Simulation summary

## monoclinic Mn$_2$Fe$_2$Se$_5$ (C2)
r2SCAN results
volume per atom: 24.5 Å³/atom

## tetragonal Mg$_3$Zr$_4$In$_{13}$ (P4/m)
r2SCAN results
K$_0$: 72 GPa

## tetragonal HoAgSe$_2$ (P$\bar{4}$2$_1$m)
r2SCAN results
volume per atom: 24.2 Å³/atom

## Ca2Pt4CuSn (I4/mmm), no spin
r2SCAN results
ρ$_{calc}$: 12.27 g cm⁻³
cohesive energy per atom: 4.85 eV atom⁻¹
density of states at the Fermi level: 0.34 per eV per atom

## monoclinic Ti$_8$O$_{11}$ (Cm)
r2SCAN+U results
magnetic moment per atom: 0.00 μB/atom

## rhombohedral Ca$_2$FeTaO$_6$ (R3), double counting: following, kelvin: 600
PBEsol+DMFT at 600 K, paramagnetic results
DMFT gap in the paramagnetic phase: 3.6 eV
DMFT long-time local moment along one axis in the paramagnetic state, maximum over sites: 4.7 μB
maximum DMFT instantaneous local moment √⟨m_z²⟩: 4.72 μB

## orthorhombic VNiSi (Pnma)
r2SCAN results
G: 98.4 GPa
modulus of elasticity in tension: 247 GPa

## Li5AsSe4 (P21/m)
HSE06 results
calculated band gap: 0.74 eV

## rhombohedral Gd$_2$CO (R$\bar{3}$m)
PBE results
ρ$_{calc}$: 8.82 g cm⁻³
ΔE vs. competing phases: -27 meV atom⁻¹
cohesive energy per atom: 6.21 eV atom⁻¹
density of states at the Fermi level: 0.10 per eV per atom

## tetragonal LaAcNi$_2$O$_5$ (P4/mmm)
r2SCAN+U+rVV10 results
ρ$_{calc}$: 8.12 g cm⁻³
ΔE vs. competing phases: 63 meV atom⁻¹

## triclinic NaLi$_2$AlH$_6$ (P1)
r2SCAN results
enthalpy of formation: -0.30 eV atom⁻¹

## rhombohedral Ga$_3$SiCl$_6$ (R3)
r2SCAN+D4 results
magnetic moment per atom: 0.00 μB/atom